Calculated properties

MgO (Fm-3m, no. 225), Mg-site Pt, charge -1, spin 1/2, about D4h symmetry, nucleus: Mg with 6 O at 1.99 to 2.12 Å, 4.23 Å from the atom with the most spin, mean of 4 alike by HSE (remark: the isotropic part lacks core polarization) -> A_iso(²⁵Mg) -4.28 MHz, ²⁵Mg axial hyperfine parameter b (A∥ = a + 2b) -0.36 MHz
RuAl (Pm-3m, no. 221), Sb solute, rich limits set by the pure elements or spontaneous vacancies, ignoring other compounds by optB86b-vdW on r²SCAN geometries (remark: the same calculation in r2SCAN missed its lab check; may not be converged with the cell's size; this route is in doubt) -> equilibrium E_a for Ru-vacancy-assisted diffusion from the ground-state site, Ru-rich 5.70 eV, activation energy for Ru-vacancy-mediated diffusion at equilibrium under Al-rich conditions, referenced to the most stable site 2.65 eV
gas-phase protolysis NbH3Cp2 + HI → NbH2Cp2I + H2 by r²SCAN-D4//ωB97X-D3(BJ) (remark: the same calculation in ωB97M-V missed its lab check on transition metals' reaction enthalpies) -> ΔH_r(T = 298 K) -93.4 kJ mol⁻¹
α-quartz GeO2, Ge-site Al neighboring O-site N, charge +1, spin 1/2, about C1 symmetry, nucleus: Ge with 3 O at 1.72 to 1.77 Å and 1 N at 1.92 Å, 1.92 Å from the atom with the most spin by r²SCAN on HSE06 geometries -> C_Q(⁷³Ge) 28.6 MHz, atomic spin population (Voronoi partitioning) 0.003 electrons